Calculated properties

NiCu2Zn (space group P4/mmm) | optB88-vdW | electronic density of states near the Fermi level (within about 0.2 eV): 0.285 states/eV per atom | average Fermi velocity: 6.282 10⁵ m/s
LiIn (space group P4/mmm) | revPBE | electronic density of states near the Fermi level (within about 0.2 eV): 0.325 states/eV per atom | average Fermi velocity: 11.58 10⁵ m/s
ZrTiSi4 (space group Amm2) | MS2 | electronic density of states near the Fermi level (within about 0.2 eV): 0.213 states/eV per atom
CoNiSi (space group F-43m), lattice fixed to that of PtNiSi | GGA-PBE | electronic density of states near the Fermi level (within about 0.2 eV): 1.729 states/eV per atom | average Fermi velocity: 1.806 10⁵ m/s | spin polarization near EF: -68.57 % | maximum atom-resolved spin moment: 1.527 μ_B
Cd2SSe (space group P4/mmm), initial symmetry Pmm2 | PBEsol+SOC (remark: doubtful) | electronic density of states near the Fermi level (within about 0.2 eV): 0.124 states/eV per atom
VGa2 (space group P6222) | revTPSS | electronic density of states near the Fermi level (within about 0.2 eV): 0.842 states/eV per atom
WMoSi4 (space group P4/mmm), uniaxial strain ε = +2% along [110] | r²SCAN | electronic density of states near the Fermi level (within about 0.2 eV): 0.073 states/eV per atom
Heusler VNi2Sn | WC | electronic density of states near the Fermi level (within about 0.2 eV): 1.223 states/eV per atom | average Fermi velocity: 1.951 10⁵ m/s | spin polarization near EF: 48.28 % | maximum atom-resolved spin moment: 0.648 μ_B